Calculated properties

monoclinic Ta3MoN4 (110) (No. 10), 5.0 Å thick film; HISS; DOS within ~0.2 eV of EF: 0.307 states/eV per atom
rhombohedral Al4Zr2C5 (No. 166), substitutional boron on the carbon site (B_C) (next to 5 Al), 1 in every 15 substituted; TM (remark: doubtful: it includes the strain energy of another functional's geometry); substitution energy: 2.28 eV
orthorhombic Sr2CuO3 (No. 71), substitutional cadmium on the strontium site (Cd_Sr), 1 in every 10 substituted; vdW-DF3-opt1 (remark: doubtful: it includes the strain energy of another functional's geometry); substitution energy: 4.36 eV
TiCu2Ni3 (Imm2); SevenNet-l3i5 (machine-learned potential); ΔEf: -0.19 eV/atom
trigonal TlCrOsO6 (11-20) (No. 149), 5.1 Å thick film; hybrid DFT (HSE06) (remark: doubtful: it includes the strain energy of another functional's geometry); surface formation energy: -0.29 J/m^2
AuAg14Zn (Amm2), neutral Ag vacancy (site 5 of 7), 32-atom cell, from the pure elements; DFT (r2SCAN); formation energy E_f: 0.79 eV
scheelite-type BaWO4 (I41/a), (001) surface, 9.4 Å film; DFT (r2SCAN); electron affinity χ: 2.26 eV
trigonal W3VS4Se4 (No. 156), neutral selenium vacancy (Vac_Se) (site 3 of 4), 36 atoms per supercell, pure elements as reference; HSE06+D3(BJ) (remark: doubtful: it includes the strain energy of another functional's geometry); formation energy E_f: 3.54 eV
tetragonal ordered BeSe0.5Te0.5 (110) (No. 122), 11.4 Å thick film; hybrid DFT (HSE06); calculated VBM–CBM gap: 2.76 eV
monoclinic ordered Hf2.5Zr1.5N (No. 15); DFT (r2SCAN); DOS within ~0.4 eV of EF: 0.836 states/eV per atom
orthorhombic K2SiAs2 (No. 72), neutral silicon vacancy (V_Si), 30 atoms per supercell, pure elements as reference; DFT (r2SCAN); formation energy E_f: 2.99 eV
trigonal Ni6BSi2 (No. 157), substitutional germanium on the silicon site (Ge_Si), 1 in every 6 substituted; hybrid DFT (HSE06); DOS within ~0.4 eV of EF: 0.290 states/eV per atom
CoNi3 (P4/mmm); vdW-DF2 (remark: doubtful: it includes the strain energy of another functional's geometry); ΔEf: 0.10 eV/atom
RbBeCl3 (Cmc21), (010) surface, 20.6 Å film; hybrid DFT (HSE06); electron affinity χ: 1.29 eV
TaSnSe2 (P63/mmc), (11-20) surface, 5.1 Å film; hybrid DFT (HSE06) (remark: doubtful: it includes the strain energy of another functional's geometry); surface formation energy: 0.90 J/m^2
orthorhombic Sr8MgIn2 (No. 71), substitutional tin on the indium site (Sn_In), 1 in every 6 substituted; hybrid DFT (HSE06) (remark: doubtful: it includes the strain energy of another functional's geometry); substitution energy: -0.55 eV
monoclinic Cs6Fe2O5 (No. 8), substitutional rubidium on the cesium site (Rb_Cs) (18-fold site), 1 in every 12 substituted; DFT (PBEsol); total spin magnetic moment of the cell: 0.000 μB; maximum site-projected spin moment: 2.954 μB
Zr3AlC2 MAX phase (No. 194), substitutional yttrium on the zirconium site (Y_Zr) (6-fold site), 1 in every 18 substituted; DFT (r2SCAN); DOS within ~0.4 eV of EF: 0.285 states/eV per atom
rhombohedral YbBO3 (No. 167), neutral boron vacancy (V_B), simulation box of 40 atoms; hybrid DFT (HSE06) (remark: 4f levels left out; 4f moments left out); calculated largest gap near EF: 3.823 eV; calculated E_gap (HOMO-LUMO): 2.050 eV; total spin magnetic moment of the cell: 3 μB; maximum site-projected spin moment: 0.758 μB
monoclinic CaPS3 (No. 14), substitutional antimony on the sulfur site (Sb_S) (site 2 of 3), 1 in every 24 substituted; HSE12s (remark: doubtful: differences from other cells or methods may come from unequal k-meshes, smearings or other settings); maximum site-projected spin moment: 0.498 μB
orthorhombic Fe2Rh2Pt5 (001) (No. 69), 11.5 Å thick film; BEEF-vdW; DOS within ~0.2 eV of EF: 1.105 states/eV per atom; spin polarization P close to the Fermi level: -5.64 %; maximum site-projected spin moment: 3.261 μB
CuIn2S2Se2 (C2), neutral Se-on-Cu antisite, 35-atom cell, from the pure elements; hybrid DFT (HSE06) (remark: doubtful: it includes the strain energy of another functional's geometry); formation energy E_f: 0.71 eV
monoclinic Sn2Ge2SSe3 (No. 8); SG4 (remark: doubtful: it relaxed to a cell whose proportions differ from the given one's by over 8%); cell volume per atom: 22.9 A^3/atom
monoclinic Ga2AlB2As5 (No. 8), substitutional germanium on the boron site (Ge_B) (site 1 of 2), 1 in every 12 substituted; DFT (r2SCAN) (remark: doubtful); substitution energy: 0.28 eV